PBEsol predicts that a neutral Cu vacancy in HfPdCu (P4/nmm) (24-atom cell) has a DOS within ~0.4 eV of EF of 0.384 states/eV per atom.
r²SCAN predicts that bromine substituting for sulfur (4-fold site) in V₃S₄ (vanadium sulfide) (No. 176) (on 1 of 16 sublattice sites) has a DOS within ~0.4 eV of EF of 0.453 states/eV per atom.
r²SCAN gives BaMg₂AgSi (barium magnesium silver silicide) (No. 42) a DOS within ~0.4 eV of EF of 0.423 states/eV per atom.
r²SCAN gives iron substituting for chromium in V-Cr compound V₃Cr₂ (No. 139) (on 1 of 10 sublattice sites) a DOS within ~0.4 eV of EF of 1.045 states/eV per atom.
TM gives ZrRhAs (P31m) (remark: doubtful: the average over energy may be far from the value at the Fermi level itself, and can even change the other way) a DOS within ~0.4 eV of EF of 0.549 states/eV per atom.
PBEsol gives NiAs-type PtSn a DOS within ~0.4 eV of EF of 0.371 states/eV per atom.
PBEsol predicts that a neutral strontium vacancy in Sr-Pd-Ga compound SrPd₂Ga₃ (No. 191) (supercell of 36 atoms) has a DOS within ~0.4 eV of EF of 0.497 states/eV per atom.
r²SCAN gives nickel substituting for copper in NpCu₂Ge₂ (neptunium copper germanide) (No. 139) (on 1 of 10 sublattice sites) (remark: doubtful: the cells may be in different spin or electronic states, so their differences needn't come from the stated change) a DOS within ~0.4 eV of EF of 0.494 states/eV per atom and a spin polarization around the Fermi energy of 48.00 %.
MVS gives iron substituting for cobalt in Hf-Rh-Co compound Hf₃RhCo₂ (No. 123) (on 1 of 8 sublattice sites) a DOS within ~0.4 eV of EF of 0.594 states/eV per atom and a spin polarization around the Fermi energy of 31.96 %.
HSE06 predicts that selenium substituting for phosphorus in Ti₄P₃ (titanium phosphide) (No. 220) (on 1 of 12 sublattice sites) has a DOS within ~0.4 eV of EF of 0.521 states/eV per atom.
r²SCAN gives the Ti-Rh-Co compound Ti₄RhCo (No. 123) a DOS within ~0.4 eV of EF of 0.745 states/eV per atom and a spin polarization around the Fermi energy of 6.34 %.
r2SCAN+D3(BJ)-ATM gives a neutral zirconium vacancy (6-fold site) in Zr₂Mo₂C₃ (zirconium molybdenum carbide) (No. 160) (supercell of 28 atoms) a DOS within ~0.4 eV of EF of 0.480 states/eV per atom.
r²SCAN gives arsenic substituting for copper in Cu3Au-type PdCu₃ (on 1 of 24 sublattice sites) a DOS within ~0.4 eV of EF of 0.293 states/eV per atom.
HSE06 predicts that CaLaGaSi (calcium lanthanum gallium silicide) (No. 38) has a DOS within ~0.4 eV of EF of 0.365 states/eV per atom.
r²SCAN gives a neutral Zr vacancy (site 1 of 3) in Zr6NbC7 (R-3m) (42-atom cell) (remark: doubtful: the cell's symmetry or starting geometry may have kept it from a lower structure) a DOS within ~0.4 eV of EF of 0.270 states/eV per atom.
HSEsol predicts that PtNi2Cu3Al6 (Fmm2) has a DOS within ~0.4 eV of EF of 0.183 states/eV per atom.
LDA predicts that gallium substituting for gold in L12 AuCu₃ (No. 221) (on 1 of 8 sublattice sites) has a DOS within ~0.4 eV of EF of 0.303 states/eV per atom.
optB88-vdW gives aluminum substituting for tin in La-Pt-Sn compound LaPtSn (No. 157) (on 1 of 9 sublattice sites) a DOS within ~0.4 eV of EF of 0.362 states/eV per atom.
r²SCAN gives SrCa₂Nb₃O₉ (strontium calcium niobium oxide) (No. 164) a DOS within ~0.4 eV of EF of 0.240 states/eV per atom.
PBEsol gives neutral antisite cobalt on the aluminum sublattice (11-fold site) in Ti-Co-Al compound TiCoAl₅ (No. 123) (supercell of 28 atoms) a DOS within ~0.4 eV of EF of 0.475 states/eV per atom.
HSE06 gives Mn substituting for V in B2 VRu (Pm-3m) (25% Mn) (remark: doubtful: the cells may be in different spin or electronic states, so their differences needn't come from the stated change) a DOS within ~0.4 eV of EF of 0.468 states/eV per atom.
PBEsol gives neutral antisite copper on the titanium sublattice in Ti-Rh-Cu compound TiRhCu (No. 107) (supercell of 27 atoms) a DOS within ~0.4 eV of EF of 0.584 states/eV per atom.
LDA predicts that a neutral yttrium vacancy in Y-Zn-In compound YZnIn₆ (No. 123) (supercell of 32 atoms) has a DOS within ~0.4 eV of EF of 0.503 states/eV per atom.
r²SCAN predicts that cadmium substituting for mercury in Ag₂HgSnSe₂Te₂ (No. 42) (on 1 of 4 sublattice sites) (remark: doubtful: the average over energy may be far from the value at the Fermi level itself, and can even change the other way) has a DOS within ~0.4 eV of EF of 0.119 states/eV per atom.